DFT results

At the transition-state theory on RPBE//r²SCAN+rVV10 level, the etch step SOCl2(g) → Cl (on 1 Hf) + SOCl (on 1 Hf and 1 O), with the surface's O-Hf formed, and Hf-O parted (SOCl2 breaking its S-Cl bond) on bare a-HfO2 (1.19 nm² surface cell) (remark: not checked against measurements; one patch of a glass that a learned potential made) shows a log10(rate/s⁻¹) per free site, from the gas at 1 Torr and 600 °C of -1.3, a log10 of the rate constant (s⁻¹) from the adsorbed state at 25 °C of 3.8, a log10 of the rate constant (s⁻¹) from the adsorbed state at 250 °C of 7.3 and a log10 of the rate constant (s⁻¹) from the adsorbed state at 600 °C of 9.2.
At the transition-state theory on r²SCAN+rVV10 level, the reaction MeOH → OMe* + H* (dissociative adsorption) on bare GaAs(110) (1.35 nm² cell) (remark: this method missed its lab check on barriers) shows a log10(rate/s⁻¹) per free site from the gas at 1 Torr, 200 °C of -2.5, a log10(rate/s⁻¹) per free site from the gas at 1 Torr, 300 °C of -1.8, a log10(rate/s⁻¹) per free site from the gas at 1 Torr, 400 °C of -1.2, a log10 of the rate constant in s⁻¹ from the adsorbed state at 100 °C of -5.3, a log10 of the rate constant in s⁻¹ from the adsorbed state at 200 °C of -1.5 and a log10 of the rate constant in s⁻¹ from the adsorbed state at 300 °C of 1.0.